Calculated properties

- amorphous InGaZnO₄ quenched at 3 K/ps, O atom (of a hydroxyl; neighbours Ga at 2.04 Å (which has 5 O), Zn at 2.16 Å (5 O), In at 2.18 Å (6 O); H at 1.001 Å; 1.0 Å from the defect) at interstitial H (charge +1; as a hydroxyl; nearest metals Zn at 2.3 Å, Ga at 2.4 Å, Zn at 2.4 Å, In at 2.6 Å and Zn at 2.7 Å): r2SCAN with a full core hole (remark: such values missed their lab check; a learned potential made the glass) chemical shift of the O K absorption edge onset vs. the same atom with the defect absent 1.66 eV, O K-edge XAS centroid shift vs. the same atom in the defect-free structure 1.10 eV
- a-In-Ga-O (cation ratio In:Ga = 1:2), O atom (neighbours Ga at 1.86 Å (which has 4 O), Ga at 1.86 Å (4 O), In at 2.19 Å (5 O); 3.72 Å from the defect) at an O vacancy (charge 0; the missing O was bonded to 1 In and 2 Ga; nearest metals Ga at 1.6 Å, In at 1.7 Å, Ga at 1.9 Å, Ga at 3.0 Å and Ga at 3.4 Å): LAK with a full core hole on r2SCAN geometries (remark: such values missed their lab check; a learned potential made the glass) chemical shift of the O K absorption edge onset vs. the same atom with the defect absent 0.54 eV, O K-edge XAS centroid shift vs. the same atom in the defect-free structure -0.08 eV
- a-In-Zn-O (cation ratio In:Zn = 5:1), O atom (neighbours In at 2.10 Å (which has 5 O), In at 2.11 Å (5 O), In at 2.14 Å (5 O); 1.68 Å from the defect) at an O vacancy (charge +2; the missing O was bonded to 3 In and 1 Zn; nearest metals In at 2.2 Å, In at 2.3 Å, Zn at 2.7 Å, In at 2.7 Å and In at 3.4 Å): LAK with a full core hole on r2SCAN geometries (remark: such values missed their lab check; a learned potential made the glass) chemical shift of the O K absorption edge onset vs. the same atom with the defect absent 0.09 eV, O K-edge XAS centroid shift vs. the same atom in the defect-free structure 0.02 eV
- amorphous In-Zn oxide (In:Zn = 2:1), O atom (neighbours Zn at 2.05 Å (which has 4 O), In at 2.05 Å (5 O), Zn at 2.07 Å (4 O), In at 2.28 Å (5 O); 2.5 Å from the defect) at an O vacancy (charge +2; the missing O was bonded to 1 In and 3 Zn; nearest metals Zn at 2.0 Å, Zn at 2.0 Å, Zn at 2.3 Å, In at 2.7 Å and In at 3.3 Å): r2SCAN with a full core hole (remark: such values missed their lab check; a learned potential made the glass) chemical shift of the O K absorption edge onset vs. the same atom with the defect absent -0.43 eV, O K-edge XAS centroid shift vs. the same atom in the defect-free structure -0.02 eV
- amorphous In-Ga-Zn oxide (In:Ga:Zn = 3:1:1), O atom (neighbours Ga at 1.84 Å (which has 4 O), Ga at 1.86 Å (4 O), In at 2.13 Å (5 O); 2.41 Å from the defect) at an O vacancy (charge +2; the missing O was bonded to 2 In and 1 Ga; nearest metals Ga at 2.1 Å, In at 2.2 Å, In at 2.3 Å, In at 3.1 Å and Zn at 3.4 Å): r2SCAN with half a core hole (remark: such values missed their lab check; a learned potential made the glass) chemical shift of the O K absorption edge onset vs. the same atom with the defect absent 0.34 eV, O K-edge XAS centroid shift vs. the same atom in the defect-free structure -0.01 eV